Calculated properties

| Compound | Space group | Functional | Debye temperature from elastic wave velocities [K] |
|---|---|---|---|
| SrAg2Se2 | #164 | LDA | 179.8 |
| TaCu | #187 | GGA-PBEsol | 276.9 |
| Mg3ZnSe2Te2 | #160 | GGA-PBEsol | 218.2 |
| YNi2In | R-3m | GGA-PBEsol | 281.4 |